First-principles data

Within RPBE//rev-vdW-DF2, the reaction HCl* → Cl* + H* on Si-terminated tetragonal MoSi2(112) precovered with 4.8 Cl per nm² (1.24 nm² cell) (remark: the surface itself rearranges; the layer rearranges into a higher form than its reference, and a lower one may exist) is found to have a reverse barrier height, Eb,rev, from products at infinite separation on the surface of 1.42 eV, an ETS relative to the gas-phase reactant of 1.08 eV and a TS energy shift, covered minus clean surface, gas-referenced of 0.78 eV.